Crystal; Symmetry; System; experiment; Theory; Theoretical smallest direct gap [eV]
diindium trioxide; C2/m; (001)-plane biaxial strain: +3%; In2O3 (Ia-3): optical gap = 3.75 eV (undoped); HSE; 2.136